Computed values

Formula & Symmetry & Case & Method & Theoretical band-gap energy [eV] & observed \\
\hline
MgCdS2 & R3m & (11-20) surface, 6.1 Å film & r2SCAN meta-GGA & 2.81 & - \\
Sc3RhAl3Sn2 & - & (10-10) slab, ~12 Å thick, indexed on the ordered crystal's axes, outermost Sc replaced by Zr & HSE06 hybrid DFT & 0.00 & - \\
(001)-oriented ZrPtSi2 surface & Cmcm & slab thickness = 7.8 Å & HISS & 0.00 & - \\
Ti3Ru4Al & - & (100) slab, ~9 Å thick ({110} of the parent cubic lattice), outermost Al replaced by Ir & DFT (PBEsol) & 0.00 & - \\
CoCuSnBi & P3m1 & (11-20) surface, 4.1 Å film & HSE12 & 0.00 & - \\
Hf6ZnSn2 & - & (10-10) slab, ~13 Å thick, indexed on the ordered crystal's axes, outermost Sn replaced by Sb & r2SCAN meta-GGA & 0.00 & - \\
(100)-oriented IrRh2Zn surface & I-4m2 & slab thickness = 3.8 Å & PBEsol+DMFT & 0.00 & - \\
SnO2 & Pnma & - & HISS & 4.29 & SnO2 (tetragonal, P42/mnm): band gap 3.6 eV \\
AgAuCl4 & C2/c & - & optB88-vdW & 0.80 & - \\
(11-20)-oriented CoPtNiSi3 surface & R3m & slab thickness = 5.6 Å & HSE06 hybrid DFT & 0.00 & - \\
Ca5Ir3O12 & P-62m & - & HSE06 hybrid DFT & 0.00 & - \\
Cu4C4N4SeS3 & R3m & - & GW (G0W0@PBEsol) & 3.01 & - \\